| Formula | Case | Theory | Remark | Result |
|---|---|---|---|---|
| vacuum-separated Hf0.5Zr0.5O2 (001) slab containing 6 cation layers and constructed from the monoclinic structure (space group P21/c) | interleaved Hf and Zr planes, top and bottom surfaces each with 2 HCl adsorbed per 27 Å² cell | r²SCAN+rVV10 | not checked against measurements; sensitive to the arrangement of H | mean bond length of Cl bound to 1 cation (at the face with the lower vacuum level) 2.53 Å; mean Bader charge of Cl bound to 1 cation (at the face with the lower vacuum level) -0.68 e; mean cation–Cl bond length for 2-coordinate Cl on the lower-vacuum-level side 2.63 Å; mean net Bader charge of Cl with 2 nearest-neighbor cations at the face with the lower E_vac -0.66 e; mean cation–O bond length for 3-coordinate O on the lower-vacuum-level side 2.07 Å; mean net Bader charge of O with 3 nearest-neighbor cations at the face with the lower E_vac -1.29 e |
| isolated slab with 8 metal-atom layers built from bulk ferroelectric Pca21 ZrO2 in the (011) orientation | c-axis polarization, 3 HCl added to each side of the slab, in-plane cell area 38 Å² | r²SCAN+rVV10 | not checked against measurements; it may have no barrier to the lower form; only metastable | mean bond length of Cl bound to 1 cation (at the polarization's positive face) 2.55 Å; mean Bader charge of Cl bound to 1 cation (at the polarization's positive face) -0.65 e; average cation–ClH bond length for 1-fold coordinated ClH on the positive polar surface 2.83 Å; average net Bader charge of 1-fold cation-coordinated ClH at the positive polar surface -0.06 e; mean d(M–O_3c) at the P⁺ surface 2.10 Å; average Bader charge of 3-fold coordinated O on the positive polar surface -1.30 e |
| a free-standing (-101) film of 8 cation layers cut from monoclinic (P21/c) HfO2 | with 1 HCl taken up on each face per 35 Å² cell | r²SCAN+rVV10 | not checked against measurements | ⟨d(Cl–cation)⟩ for surface Cl bound to 1 cation 2.39 Å; average atoms-in-molecules (AIM) charge per surface Cl atom bonded to 1 cation -0.67 e; average surface M–O_3c bond length 2.09 Å; avg. Bader charge of surface O (CN = 3) -1.30 e; mean surface M–(μ_2-OH) distance 2.17 Å; Bader group charge averaged over surface OH species with 2-fold cation coordination -0.67 e |